Calculated properties

crystal	system	method	remark	core-level Hf 4f7/2 binding-energy shift (relative to the substrate's own line) [eV]
amorphous HfO2 with a surface OH density of 6.7 nm⁻²	surface Hf atom (bonded to 6 O, and to Cl of the adsorbate; 1.4 Å below the adsorbate-free surface's top heavy atom) beside intact adsorbed NbCl5, at a coverage of 0.84/nm²	HSE06 ΔSCF on r2SCAN+rVV10 geometries	its lab check passed, but had no case like this; one small patch, and a learned potential made the glass; a bond of the surface opens; less sure for a transition metal in a compound	0.82